Simulation summary

compound & space group & measured & method & result \\
\hline
Ba₂CuS₃ & Immm, no. 71 & - & r2SCAN+rVV10 & ρ_calc 4.54 g/cc; energy relative to the most stable decomposition products 49 meV/atom; cohesive energy of the solid 4.66 eV atom⁻¹; density of states at the Fermi level 0.11 per eV per atom \\
AsB₇P₆ & P3m1, no. 156 & - & r2SCAN & ρ_calc 3.34 g/cc; energy relative to the most stable decomposition products 29 meV/atom; cohesive energy of the solid 5.16 eV atom⁻¹ \\
GeSi₃ & R3̄m, no. 166 & - & r2SCAN+rVV10 & ρ_calc 3.16 g/cc; energy relative to the most stable decomposition products 6 meV/atom; cohesive energy of the solid 4.63 eV atom⁻¹ \\
Ga₅InPt₆ & Pmmn, no. 59 & - & r2SCAN & ρ_calc 13.00 g/cc; energy relative to the most stable decomposition products 4 meV/atom; cohesive energy of the solid 4.92 eV atom⁻¹; density of states at the Fermi level 0.28 per eV per atom \\
Fe3Al & P4/mmm & Fe3Al (Fm-3m): density = 6.72 g/cm³ & r2SCAN & ρ_calc 6.61 g/cc; energy relative to the most stable decomposition products 49 meV/atom; cohesive energy of the solid 4.54 eV atom⁻¹; density of states at the Fermi level 0.46 per eV per atom \\
MoSeTe & C2/m, no. 12 & - & r2SCAN+rVV10 & ρ_calc 7.07 g/cc; energy relative to the most stable decomposition products 22 meV/atom; cohesive energy of the solid 4.24 eV atom⁻¹; density of states at the Fermi level 0.25 per eV per atom \\
tungsten(VI) oxide & P3̄c1, no. 165 & WO3 (P21/c): cohesive energy = 2439.8 kJ/mol (standard enthalpy of atomisation at 298 K); WO3 (monoclinic, P21/c): density = 7.2 g/cm³ & r2SCAN & ρ_calc 6.74 g/cc; energy relative to the most stable decomposition products 6 meV/atom; cohesive energy of the solid 6.43 eV atom⁻¹ \\
CdZnSn2O6 & R-3 & - & r2SCAN & ρ_calc 6.95 g/cc; energy relative to the most stable decomposition products 34 meV/atom; cohesive energy of the solid 4.29 eV atom⁻¹ \\
CuRbS₄Sm₂ & Cmcm, no. 63 & - & r2SCAN & ρ_calc 4.89 g/cc; energy relative to the most stable decomposition products -29 meV/atom \\
SeTe₃Zn₄ & P4̄3m, no. 215 & - & r2SCAN+rVV10 & ρ_calc 5.63 g/cc; energy relative to the most stable decomposition products 18 meV/atom; cohesive energy of the solid 2.71 eV atom⁻¹ \\
Na2Sc3Te4 & P-3m1 & - & r2SCAN+rVV10 & ρ_calc 4.35 g/cc; energy relative to the most stable decomposition products 71 meV/atom; cohesive energy of the solid 3.97 eV atom⁻¹; density of states at the Fermi level 0.36 per eV per atom \\
GdO₂₈Sn₂TaV₈ & P1̄, no. 2 & - & r2SCAN & ρ_calc 3.56 g/cc; energy relative to the most stable decomposition products 10 meV/atom; cohesive energy of the solid 5.94 eV atom⁻¹ \\
Al₂SiTi & I4̄m2, no. 119 & - & r2SCAN & ρ_calc 3.69 g/cc; energy relative to the most stable decomposition products 17 meV/atom; cohesive energy of the solid 4.55 eV atom⁻¹; density of states at the Fermi level 0.22 per eV per atom \\
ThNCl & R-3m & - & r2SCAN+rVV10 & ρ_calc 7.08 g/cc; cohesive energy of the solid 6.59 eV atom⁻¹ \\
Ba7Sn9O24 & R3m & - & r2SCAN & ρ_calc 7.11 g/cc; cohesive energy of the solid 5.13 eV atom⁻¹ \\
lead aluminate & Ama2, no. 40 & PbAl2O4 (P21): density = 5.64 g/cm³ & r2SCAN & ρ_calc 5.42 g/cc; energy relative to the most stable decomposition products 5 meV/atom; cohesive energy of the solid 5.77 eV atom⁻¹ \\
Nb11MnSi24 & C222 & - & PBEsol & ρ_calc 5.71 g/cc; energy relative to the most stable decomposition products 24 meV/atom; density of states at the Fermi level 0.40 per eV per atom \\
As₄CdGa₂Si & I4̄, no. 82 & - & r2SCAN+rVV10 & ρ_calc 5.20 g/cc; energy relative to the most stable decomposition products 37 meV/atom; cohesive energy of the solid 3.33 eV atom⁻¹ \\
SiW₂ & P4/nmm, no. 129 & - & r2SCAN & ρ_calc 14.93 g/cc; energy relative to the most stable decomposition products 10 meV/atom; cohesive energy of the solid 7.02 eV atom⁻¹; density of states at the Fermi level 0.23 per eV per atom \\
C₆CsNb₉Se₆ & P3̄1m, no. 162 & - & r2SCAN & ρ_calc 6.19 g/cc; energy relative to the most stable decomposition products 39 meV/atom; cohesive energy of the solid 6.28 eV atom⁻¹; density of states at the Fermi level 0.36 per eV per atom \\
zinc metaborate & I4̄2d, no. 122 & ZnB2O4 (phase not stated): density = 4.2 g/cm³ (single crystal) & r2SCAN & ρ_calc 3.93 g/cc; energy relative to the most stable decomposition products 49 meV/atom; cohesive energy of the solid 5.91 eV atom⁻¹ \\
AlCd & P6₃/mmc, no. 194 & - & r2SCAN+rVV10 & ρ_calc 6.13 g/cc; cohesive energy of the solid 2.47 eV atom⁻¹; density of states at the Fermi level 0.298 per eV per atom \\
silver nickelate & C2/m, no. 12 & - & r2SCAN & ρ_calc 7.03 g/cc; energy relative to the most stable decomposition products 62 meV/atom; cohesive energy of the solid 4.04 eV atom⁻¹; density of states at the Fermi level 0.12 per eV per atom \\
B₆Ga & R3̄m, no. 166 & - & r2SCAN & ρ_calc 3.48 g/cc; cohesive energy of the solid 5.62 eV atom⁻¹; density of states at the Fermi level 0.073 per eV per atom \\